DFT results

At the LDA level, BS (P6₃mc) (remark: doubtful) shows a Fermi-surface average of vF of 7.358 10⁵ m/s.
At the r2SCAN level, ZnRhTe (F4̄3m) (ε_biax = +2.4% in the (110) plane) shows a Fermi-surface average of vF of 6.302 10⁵ m/s, a strain energy of 6.548 meV/atom and a mean biaxial stress (tension positive) of 1.954 GPa.
At the HSE06 level, MgAl (C2/m) (remark: doubtful) shows a Fermi-surface average of vF of 11.58 10⁵ m/s.
At the AM05 level, SrPdAs (P6̄m2) shows a Fermi-surface average of vF of 5.361 10⁵ m/s.
At the r2SCAN+SOC level, AuSnBi (I4mm) (remark: doubtful) shows a Fermi-surface average of vF of 8.043 10⁵ m/s.
According to AM05, Y₂IrZn (P4/mmm) (remark: doubtful) has a Fermi-surface average of vF of 5.248 10⁵ m/s.
At the PBEsol level, RuIrCuZn (F4̄3m) (at the lattice parameters of FeIrCuZn) shows a Fermi-surface average of vF of 2.390 10⁵ m/s.
At the r2SCAN level, CV₂ (P3̄m1) (ε_biax = -2% in the (112̄0) plane) shows a Fermi-surface average of vF of 2.391 10⁵ m/s, a strain energy of 14.43 meV/atom and a mean biaxial stress (tension positive) of -11.14 GPa.
According to optB88-vdW, ω-Ti has a Fermi-surface average of vF of 2.194 10⁵ m/s.
At the PBEsol level, Cu3Au-type TiPt₃ shows a Fermi-surface average of vF of 2.447 10⁵ m/s.
According to AM05, TiMoRu2 (P4/mmm) (+1.6% biaxial strain in the (100) plane) has a Fermi-surface average of vF of 4.186 10⁵ m/s.
At the r2SCAN level, TaW₂Ag (Fm3̄m) (remark: doubtful) shows a Fermi-surface average of vF of 2.424 10⁵ m/s.
According to WC, InBi (P6̄m2) (+2% axial strain along [0001] at fixed cross-section) has a Fermi-surface average of vF of 9.245 10⁵ m/s.
At the PBEsol level, L12 TiCo₃ (Pm3̄m) (uniaxially strained by +1.5% along [111]) shows a Fermi-surface average of vF of 2.313 10⁵ m/s, a maximum local spin moment of 1.018 μB, a strain energy of 2.191 meV/atom and a uniaxial stress (tension positive) of 4.643 GPa.
At the WC level, L1₂-ordered Pt₃Ag (+1% axial strain along [110] at fixed cross-section) shows a Fermi-surface average of vF of 4.128 10⁵ m/s.
At the PBEsol level, HfRu₂Cu (P4/mmm) (under 12 GPa) (remark: doubtful) shows a Fermi-surface average of vF of 3.539 10⁵ m/s.
At the r2SCAN level, Ti3Sn (Pm-3m) (-0.8% biaxial strain in the (001) plane) (remark: doubtful) shows a Fermi-surface average of vF of 1.904 10⁵ m/s.
According to HSE06, CoNiAs (F-43m) has a Fermi-surface average of vF of 4.893 10⁵ m/s.
According to PBEsol, GaAlNSb (P3m1) (remark: doubtful) has a Fermi-surface average of vF of 8.985 10⁵ m/s.
According to LDA, BaZrN2 (R-3m) (+1.6% biaxial strain in the (10-10) plane) has a Fermi-surface average of vF of 3.074 10⁵ m/s.
According to LDA, NbPt (R3̄m) (remark: doubtful) has a Fermi-surface average of vF of 5.753 10⁵ m/s.
At the WC level, CaIn₂Sb (P4/mmm) (under 4.5 GPa) (remark: doubtful) shows a Fermi-surface average of vF of 7.651 10⁵ m/s.
According to PBEsol, L10 MnPd (P4/mmm) (remark: not the ground state) has a Fermi-surface average of vF of 5.105 10⁵ m/s, a spin polarization near EF of -47.81 % and a maximum local spin moment of 3.893 μB. As measured, MnPd (CuAuI type, P4/mmm) has an ordered moment of 4.4 μB (for Mn, 298 K, neutron diffraction).
According to rMS-RPBEl, In2BiS (R-3m) (remark: doubtful) has a Fermi-surface average of vF of 7.444 10⁵ m/s.